First-principles data

SevenNet-0 (machine-learned potential) predicts that Na2H3CO4F (P21/m) (-1% biaxial strain in the (010) plane) has an E(ε) − E(0) of 0.624 meV/atom and a mean in-plane stress (negative in compression) of -0.991 GPa.

PBEsol predicts that WMoN2 (Imm2) (-0.5% uniaxial strain along [100]) has an E(ε) − E(0) of 0.436 meV/atom and a uniaxial stress (tension positive) of -2.696 GPa.

rigid-ion Morse (force field) gives GeSi3O8 (P3) (-2.4% biaxial strain in the (0001) plane) an E(ε) − E(0) of 6.557 meV/atom and a mean in-plane stress (negative in compression) of -1.900 GPa.

GFN1-xTB (tight binding) predicts that GeN4Si2 (Cc, no. 9) (+1% biaxial strain in the (001) plane) has an E(ε) − E(0) of 2.327 meV/atom and a mean in-plane stress (negative in compression) of 3.386 GPa.

PET-MAD-S 1.6 (machine-learned potential) gives GeHf2O8Ti (P2, no. 3) (+1.5% uniaxial strain along [001], other dimensions held) an E(ε) − E(0) of 1.706 meV/atom and a uniaxial stress (tension positive) of 2.940 GPa.

r2SCAN gives Y4AsO4Cl (P2/m) (-1% uniaxial strain along [010]) an E(ε) − E(0) of 0.861 meV/atom and a uniaxial stress (tension positive) of -1.498 GPa.

rev-vdW-DF2 predicts that C (carbon) (R-3m, no. 166) (-2% biaxial strain in the (0001) plane) has an E(ε) − E(0) of 29.28 meV/atom and a mean in-plane stress (negative in compression) of -27.02 GPa.

MACE-MPA-0 (machine-learned potential) predicts that B6N5P (Cm, no. 8) (-2.4% biaxial strain in the (001) plane) has an E(ε) − E(0) of 13.81 meV/atom and a mean in-plane stress (negative in compression) of -13.34 GPa.

PBE predicts that ordered Sc0.5In0.5N (R-3m, no. 166) (+2% biaxial strain in the (10-10) plane, other dimensions held) has an E(ε) − E(0) of 12.29 meV/atom and a mean in-plane stress (negative in compression) of 7.880 GPa.

LAK predicts that ordered Sn0.5Ge0.5 (Pmma, no. 51) (-1.6% uniaxial strain along [100]) has an E(ε) − E(0) of 2.064 meV/atom and a uniaxial stress (tension positive) of -1.326 GPa.

EAM (force field) predicts that CoCu2Ni (Pmm2, no. 25) (+1.5% uniaxial strain along [001]) has an E(ε) − E(0) of 1.426 meV/atom and a uniaxial stress (tension positive) of 2.576 GPa.

MACE-MPA-0 (machine-learned potential) predicts that Li2O6TiW (R3, no. 146) (-2.4% uniaxial strain along [0001]) has an E(ε) − E(0) of 3.274 meV/atom and a uniaxial stress (tension positive) of -4.122 GPa.

PET-OMat-S (machine-learned potential) predicts that AlGaIn2N4 (Cm, no. 8) (-1% biaxial strain in the (100) plane) has an E(ε) − E(0) of 2.635 meV/atom and a mean in-plane stress (negative in compression) of -3.175 GPa.

non-SCC DFTB (tight binding) gives wurtzite boron nitride (+1.2% biaxial strain in the (0001) plane) an E(ε) − E(0) of 4.091 meV/atom and a mean in-plane stress (negative in compression) of 8.288 GPa.

PBE gives CsPbSnI5 (Fmmm) (+1% uniaxial strain along [010], other dimensions held) an E(ε) − E(0) of 0.297 meV/atom and a uniaxial stress (tension positive) of 0.225 GPa.

PBEsol gives SnGeSe2 (R-3m) (-0.5% biaxial strain in the (0001) plane) an E(ε) − E(0) of 0.411 meV/atom and a mean in-plane stress (negative in compression) of -0.476 GPa.

PBE predicts that dolomite-type B2O6SnSr (+1% biaxial strain in the (0001) plane) has an E(ε) − E(0) of 1.549 meV/atom and a mean in-plane stress (negative in compression) of 2.213 GPa.

PBEsol predicts that Au2Li (P-3m1, no. 164) (+2.4% biaxial strain in the (0001) plane) (remark: doubtful) has an E(ε) − E(0) of 16.11 meV/atom.

PBE+D3(BJ) gives a nanosheet of MgO4Sn3 (+0.75% biaxial strain in its plane) an E(ε) − E(0) of 0.861 meV/atom and a mean normal membrane stress (tension positive) of 0.597 N/m.

MACE-MPA-0+D3(BJ) (machine-learned potential) predicts that As2PbSi (R3m, no. 160) (+0.75% biaxial strain in the (0001) plane) has an E(ε) − E(0) of 0.389 meV/atom and a mean in-plane stress (negative in compression) of 0.305 GPa.

LDA gives Al2GaN3 (P-3m1, no. 164) (+2.4% biaxial strain in the (10-10) plane) an E(ε) − E(0) of 17.78 meV/atom and a mean in-plane stress (negative in compression) of 13.33 GPa.

PBE gives rock-salt tin monotelluride (Fm-3m, no. 225) (+2.25% biaxial strain in the (0001) plane) an E(ε) − E(0) of 5.605 meV/atom and a mean in-plane stress (negative in compression) of 1.287 GPa.

SevenNet-l3i5 (machine-learned potential) predicts that CoSiV (F-43m, no. 216) (-3% biaxial strain in the (001) plane, other dimensions held) has an E(ε) − E(0) of 39.20 meV/atom and a mean in-plane stress (negative in compression) of -16.78 GPa.

MACE-MPA-0 (machine-learned potential) gives cubic BZO (Pm-3m, no. 221) (+1% biaxial strain in the (111) plane) an E(ε) − E(0) of 2.585 meV/atom and a mean in-plane stress (negative in compression) of 2.656 GPa.